Simulation summary

TaHfS2Se2, Ti substitutional on Hf (Ti(Hf)) in a sheet, sublattice concentration 1/6
functional: r²SCAN
remark: doubtful
vacuum work function: 5.04 eV

In6NAs5 (P3m1, no. 156), neutral As-on-In antisite (As(In)) (site 6 of 6), vs. pure elements, 36 atoms/cell
functional: r²SCAN+D3(BJ)+SOC
remark: doubtful: it includes the strain energy of another functional's geometry
ΔEf: 1.86 eV

Cu3SbS4 (Pmn2_1, no. 31), Li substitutional on Cu (Li(Cu)) (site 1 of 2), sublattice concentration 1/12
functional: HSE
substitution energy: -1.67 eV

Ga2Cu2STe3 (C2, no. 5)
functional: RS-DDH
calculated widest DOS gap near the Fermi level EF: 1.167 eV
calculated gap between the highest occupied and lowest unoccupied levels: 1.167 eV

MgSrGe(100) surface (Pnma, no. 62), 3.9 Å thick layer
functional: HSE
calculated VBM–CBM gap: 0.00 eV

Cu2PtSc4Mg(10-10) surface (R-3m, no. 166), 6.7 Å thick layer
functional: WC
calculated VBM–CBM gap: 0.00 eV

Mg3V2O8 (magnesium orthovanadate) (R-3m, no. 166), (0001) facet, 13.7 Å thick layer
functional: HSE
surface energy γ: 1.69 J/m²

RaO (radium oxide), film, in (11-20) orientation,, thickness of about 12 Å, with substitution of the outermost Ra by Ba
functional: HSE
calculated VBM–CBM gap: 2.08 eV

Zn4HgSe2Te3(11-20) surface (R3m, no. 160), 4.2 Å thick layer
functional: GGA-PBEsol
surface energy γ: 0.21 J/m²

Nb3Ca2O8 (C2/m, no. 12), neutral vacancy on the Nb sublattice (V(Nb)) (site 2 of 2), 26-site supercell
functional: AM05
remark: doubtful: a missing or small moment may come from starting with too little spin, or none
density of states N(E) averaged over approximately EF ± 0.4 eV: 0.114 states/eV per atom

γ-pentaniobium trisilicide, vanadium substitutional on Si, sublattice concentration 1/12
functional: r²SCAN
density of states N(E) averaged over approximately EF ± 0.4 eV: 0.640 states/eV per atom

LaCa4B3O10 (Cm, no. 8), S substitutional on O (S(O)) (site 2 of 6), doped with 10% sulfur
functional: HSE
unit-cell edge length a: 8.581 Å
b-axis length: 15.83 Å
cell length c: 3.710 Å
mean shortest interatomic distance from the doping site: 1.869 Å
lattice volume change on a per-atom basis: 6.454 %

galena (lead sulfide), Au substitutional on Pb (Au(Pb)), sublattice concentration 1/16
functional: LDA
remark: doubtful: it includes the strain energy of another functional's geometry
substitution energy: 1.79 eV

SnNiY (P31m, no. 157), neutral vacancy on the Ni sublattice (V(Ni)) (next to 6 Sn and 3 Y), 27-site supercell
functional: r²SCAN
density of states N(E) averaged over approximately EF ± 0.4 eV: 0.492 states/eV per atom

LaBaS2F(100) surface (P4/nmm, no. 129), 4.2 Å thick layer
functional: r²SCAN
surface energy γ: 0.59 J/m²

Fe3Al (triiron aluminide) (P6_3/mmc, no. 194), (0001) facet, 10.3 Å thick layer
functional: r²SCAN
density of states N(E) averaged over approximately EF ± 0.2 eV: 0.682 states/eV per atom
spin polarization near EF: -50.19 %
largest local spin magnetic moment μ_spin: 2.852 Bohr magnetons

CuTiZr, film, in (110) orientation,, thickness of about 9 Å, with substitution of the outermost Cu by Ag
functional: PBEsol+DMFT
long-time d-shell moment in the paramagnet (maximum over sites): 0.571 Bohr magnetons
largest instantaneous d-shell moment m_inst: 1.760 Bohr magnetons
ratio of the quasiparticle effective mass to the band mass: 1.215

AlInBaTe4 (P4/nbm, no. 125)
functional: HSE
unit-cell edge length a: 8.685 Å
cell length c: 7.038 Å
mass density: 4.939 g/cm3
mean nearest-neighbour distance: 2.806 Å
mean interatomic distance between barium and its 8 nearest neighbouring atoms: 3.618 Å

Au2SrGe2 (Cmme, no. 67)
functional: GGA-PBEsol
density of states N(E) averaged over approximately EF ± 0.4 eV: 0.393 states/eV per atom

GaAl3BAs5 (Imm2), (100) surface, 3.9 Å film
functional: GGA-PBEsol
surface energy γ: 0.63 J/m²

Al2AgAu2La(11-20) surface (P-3m1, no. 164), 11.0 Å thick layer
functional: PET-OMAD-S (machine-learned potential)
surface energy γ: 1.09 J/m²

Ir3Mg2Sb(10-10) surface (P-3m1, no. 164), 7.7 Å thick layer
functional: r²SCAN+SOC
remark: doubtful: it includes the strain energy of another functional's geometry
surface energy γ: 1.70 J/m²

AlRhHf (Pnma, no. 62), In substitutional on Al (In(Al)), sublattice concentration 1/8
functional: GGA-PBEsol
density of states N(E) averaged over approximately EF ± 0.4 eV: 0.502 states/eV per atom

Pt3Co3MoTi (P-4m2, no. 115)
functional: GGA-PBEsol
net magnetic moment μ: 0.36 μB per atom

RbCsHOCl (Cm, no. 8), neutral O self-interstitial (O(i)), vs. pure elements, 30 atoms/cell
functional: r²SCAN+D4
ΔEf: 0.54 eV

LaRhNP (P4/nmm), (100) surface, 3.9 Å film
functional: mBEEF
calculated smallest valence-to-conduction band gap at the same k-point: 0.542 eV

Al4Ir2Mn(0001) surface (R-3m, no. 166), 6.7 Å thick layer
functional: HSE
remark: doubtful: it includes the strain energy of another functional's geometry
surface energy γ: 1.86 J/m²

vacancy-ordered double perovskite cesium tellurium bromide, neutral vacancy on the Te sublattice (V(Te)), 36-site supercell
functional: r²SCAN
average outward displacement of the defect's nearest neighbors: -0.387 Å
max. displacement of host atoms: 2.694 Å

In6Cu7(10-11) surface (R-3m, no. 166), 8.9 Å thick layer
functional: r²SCAN
surface energy γ: 0.69 J/m²

Al2Ga3BAs6 (C2, no. 5)
functional: HSE
calculated widest DOS gap near the Fermi level EF: 1.812 eV
calculated gap between the highest occupied and lowest unoccupied levels: 1.812 eV

Zr2ScN3(10-10) surface (P-3m1, no. 164), 5.5 Å thick layer
functional: SevenNet-0 (machine-learned potential)
surface energy γ: 2.41 J/m²

shcherbinaite (vanadium pentoxide), H substitutional on O (H(O)) (1-fold site), doped with 10% hydrogen
functional: r²SCAN
calculated gap between the highest occupied and lowest unoccupied levels: 0.000 eV